| Crystal | Symmetry | Case | Functional | Remark | Result |
|---|---|---|---|---|---|
| In3Ga5Se4S4 | P1 | - | rVV10 | - | calculated maximum bandgap in the neighbourhood of the Fermi energy 0.356 eV; calculated E_LUMO − E_HOMO 0.356 eV |
| CrAlSe3 | Cmc21 | sheet, 2 layers | HSE06 | - | EA 4.95 eV |
| Pt6Ni2Al | C2/m | (001) surface, 7.7 Å film | PBEsol | - | D(E) averaged from about 0.2 eV below to about 0.2 eV above E_F 1.344 states/eV per atom; largest atomic spin magnetic moment 0.000 μB; degree of spin polarisation around E_F -13.56 % |
| tetragonal CdHg2SeTe2 | I-4m2 | bismuth dopant on a tellurium site, on 1 of 10 sublattice sites | LDA | doubtful | net magnetic moment of the simulation cell (spin only) 0.000 μB; largest atomic spin magnetic moment 0.000 μB |
| tetragonal CrPd8 | I4/mmm | (100) face, 8.2 Å thick | HSE06 | not the ground state | D(E) averaged from about 0.2 eV below to about 0.2 eV above E_F 0.513 states/eV per atom; degree of spin polarisation around E_F 46.92 %; largest atomic spin magnetic moment 3.621 μB |
| orthorhombic AgScSe2 | P212121 | (001) face, 13.1 Å thick | LDA | - | γ_surf 0.58 J/m^2 |
| trigonal Ba3O9TaZr2 | P-3m1 | neutral barium-on-zirconium antisite, 30-atom cell, chemical potentials of the pure elements | SCAN+rVV10 | doubtful: it includes the strain energy of another functional's geometry | energy of formation 2.76 eV |
| tetragonal Ge2Hf2Ti | P4/mbm | (101) face, 9.8 Å thick | HSE06 | - | D(E) averaged from about 0.2 eV below to about 0.2 eV above E_F 0.618 states/eV per atom |
| monoclinic Al3La2MgPt2 | Cm | (010) face, 4.3 Å thick | HSE06 | doubtful: it includes the strain energy of another functional's geometry | γ_surf 1.33 J/m^2 |
| tetragonal FePtTi2 | P4/mmm | - | r2SCAN | - | D(E) averaged from about 0.4 eV below to about 0.4 eV above E_F 0.818 states/eV per atom |
| monoclinic AgLa2Si | P21/m | - | PBEsol | - | lowest optical phonon frequency at Γ (imaginary shown as negative) 55.34 1/cm |
| rhombohedral Ni4O8Sr | R-3m | sulfur dopant on a nickel site (site 1 of 2), on 1 of 8 sublattice sites | HSE06 | - | net magnetic moment of the simulation cell (spin only) 5.936 μB; largest atomic spin magnetic moment 1.730 μB |
| hexagonal AsC2SnTa4 | P-6m2 | neutral tantalum self-interstitial, 32-atom supercell | PBEsol | - | D(E) averaged from about 0.4 eV below to about 0.4 eV above E_F 0.356 states/eV per atom |
| trigonal Ca2Cu4GeSi | P-3m1 | (10-10) face, 10.6 Å thick | r²SCAN-L | doubtful | D(E) averaged from about 0.2 eV below to about 0.2 eV above E_F 0.436 states/eV per atom |
| Ag6InSb | P-6m2 | Cd substituting for Ag (site 1 of 2), 1 in 18 | PET-OMAD-S (machine-learned potential) | - | substitution energy E_sub -0.03 eV |
| tetragonal Co5MnNi2 | P4/mmm | neutral nickel vacancy (next to 12 Co), 32-atom supercell | EV93 | - | D(E) averaged from about 0.4 eV below to about 0.4 eV above E_F 1.007 states/eV per atom; degree of spin polarisation around E_F -57.07 %; net magnetic moment of the simulation cell (spin only) 52.44 μB; largest atomic spin magnetic moment 3.304 μB |
| tetragonal CdSb4Sn2Zn | I-4 | - | PBEsol+D3 | doubtful: it includes the strain energy of another functional's geometry | ΔE_f 0.01 eV/atom |
| SrOs2O6 | P-31m | (10-11) surface, 10.2 Å film | HSE06 | doubtful: it includes the strain energy of another functional's geometry | γ_surf 0.39 J/m^2 |
| InGa3Se4 | Cm | - | HSE06+D3 | - | average layer spacing d_avg 8.305 Å |
| monoclinic BaCs2Sn2Te4 | C2/m | - | TPSSh | - | calculated maximum bandgap in the neighbourhood of the Fermi energy 1.185 eV; calculated E_LUMO − E_HOMO 1.185 eV |
| CrNi7 | P4/mmm | V substituting for Cr, 1 in 4 | PBEsol | doubtful | D(E) averaged from about 0.4 eV below to about 0.4 eV above E_F 1.593 states/eV per atom; degree of spin polarisation around E_F -11.90 %; net magnetic moment of the simulation cell (spin only) 1.779 μB; largest atomic spin magnetic moment 1.121 μB |
| monoclinic GeSi | C2 | (100) face, H-terminated 3.5 Å slab | r2SCAN | - | EA 2.50 eV |
| Co2NiTe6 | P-31m | - | r²SCAN+rVV10 | doubtful: the k-mesh, or the interpolation on it, may be too coarse | D(E) averaged from about 0.2 eV below to about 0.2 eV above E_F 0.432 states/eV per atom |
| Mn6Co5Ga | Cmmm | (010) surface, 6.0 Å film | PBEsol+DMFT | - | calculated band gap E_g 0.00 eV |
| monoclinic S3SeSnZr | C2/m | indium dopant on a tin site (next to 4 S and 2 Se), on 1 of 4 sublattice sites | PET-OMAD-S+D3(BJ) (machine-learned potential) | - | substitution energy E_sub 0.51 eV |
| rhombohedral CaNiO3 | R-3c | (11-20) face, 5.3 Å thick | r²SCAN+rVV10 | - | EA 5.82 eV |
| AsBa3Na3Sb2 | - | slab model of the (10-10) surface, slab thickness of about 7 Å, surface indexed in the ordered cell | HSE12 | - | EA 2.32 eV |
| triclinic As8P3SbTa6 | P1 | pair in the close arrangement | OFR2 | doubtful: it includes the strain energy of another functional's geometry | pair association energy (negative favors association) -0.046 eV |
| tetragonal AlBaSnZn2 | I4mm | (100) face, 9.2 Å thick | rMS-RPBEl | - | workfunction 3.33 eV |
| trigonal Al2Au3NiZr2 | P3m1 | - | EAM (force field) | - | second-order elastic constant C44 19.28 GPa; VRH Poisson's ratio 0.458 |
| MgVO3 | Cmcm | As substituting for V, 1 in 6 | HSEsol | doubtful | calculated maximum bandgap in the neighbourhood of the Fermi energy 1.766 eV |
| elpasolite F6NaRb2Ti | - | sulfur dopant on a fluorine site, on 1 of 24 sublattice sites | HSE06 | - | net magnetic moment of the simulation cell (spin only) 3 μB; largest atomic spin magnetic moment 0.905 μB |